a-InGaZnO4 model prepared by cooling at 3 K/ps, In atom (bonded to 6 O; 3.91 Å from the defect) at interstitial H (charge +1; as a hydroxyl; nearest metals Zn at 2.4 Å, In at 2.7 Å, Zn at 2.9 Å, Ga at 3.0 Å and Zn at 3.0 Å); LAK on r2SCAN geometries (remark: such values missed their lab check, which had only other elements; a learned potential made the glass; includes a lasting rearrangement of the glass); QCC C_Q for In-115: -114 MHz